r²SCAN run on Sr2MgI6 (C2/m) (remark: doubtful: it includes the strain energy of another functional's geometry) finished: formation enthalpy = -1.84 eV atom⁻¹
r²SCAN+rVV10 run on Ag3RhHf2 (No. 99) (remark: doubtful: it includes the strain energy of another functional's geometry) finished: formation enthalpy = -0.27 eV atom⁻¹